Calculated properties

Task: estimate the vdW-DF-C09 result for WIr₂ [No. 12].
Answer: average DOS within approximately ±0.2 eV of the Fermi level 0.788 states/eV per atom

Task: estimate the r²SCAN result for Ti₂VIr₂CoAl₂ [No. 115] (P4̄m2 atomic arrangement with 33% mixed pairs).
Answer: net magnetization 0.42 Bohr magnetons per atom